DFT results

orthorhombic NiNbB in Pnma
functional: PBE
density ρ: 8.10 g/cm³
energy relative to competing phases: -7 meV per atom
cohesive energy: 6.59 eV/atom
D(EF): 0.17 per eV per atom

orthorhombic TiBeCs2S4 in Fddd
functional: PBE
density ρ: 3.01 g/cm³
energy relative to competing phases: -23 meV per atom
cohesive energy: 4.19 eV/atom

Ba2CaWO6 in R-3
functional: r2SCAN
density ρ: 6.66 g/cm³
energy relative to competing phases: -69 meV per atom
cohesive energy: 6.19 eV/atom

tetragonal beryllium arsenide in I-42d
functional: r2SCAN
density ρ: 3.98 g/cm³
energy relative to competing phases: -30 meV per atom
cohesive energy: 3.60 eV/atom

CaNi2Ge in P63/mmc
functional: r2SCAN
density ρ: 5.48 g/cm³
cohesive energy: 4.27 eV/atom
D(EF): 0.55 per eV per atom

trigonal Sn2Ru3Sc in P-3m1
functional: r2SCAN
density ρ: 9.99 g/cm³
energy relative to competing phases: -38 meV per atom
cohesive energy: 5.38 eV/atom
D(EF): 0.29 per eV per atom

trigonal ordered Cd0.2Zn0.8 in P-3m1
functional: r2SCAN
density ρ: 7.59 g/cm³
energy relative to competing phases: 80 meV per atom
cohesive energy: 1.31 eV/atom
D(EF): 0.23 per eV per atom

orthorhombic potassium cyanide in Cmc21
functional: r2SCAN
density ρ: 2.20 g/cm³
energy relative to competing phases: 646 meV per atom
cohesive energy: 4.27 eV/atom
D(EF): 0.17 per eV per atom
experiment: KCN (Fm-3m): density = 1.5 g/cm³ (298 K)